First-principles data

Cs5AgCl4 (I4/mmm), -1.6% uniaxial strain along [001] by HSE06 -> calculated band gap 1.90 eV